First-principles data

amorphous InGaZnO4, In atom (neighbours O at 2.13, 2.14 and 2.32 Å; nearest metal Zn at 2.88 Å; 2.36 Å from the defect) with the most spin in its sphere at an O vacancy holding one H (charge 0; as H on metal; the missing O was bonded to 3 In and 1 Zn; nearest metals Zn at 1.8 Å, In at 2.2 Å, In at 2.4 Å, In at 2.4 Å and Ga at 3.7 Å) | r2SCAN meta-GGA (remark: not checked against measurements; a learned potential made the glass; it may ionize in a larger cell; this method's Ga and In couplings were 30 to 70% too small in two measured radicals; the isotropic part lacks core polarization; this form is never the stable one in HSE06) | isotropic part of the ¹¹⁵In hyperfine tensor 6283 MHz | smallest-magnitude eigenvalue of the In-115 hyperfine matrix 6227 MHz | ¹¹⁵In HFCC (intermediate-magnitude principal component) 6229 MHz | largest-magnitude principal value of the ¹¹⁵In hyperfine tensor 6391 MHz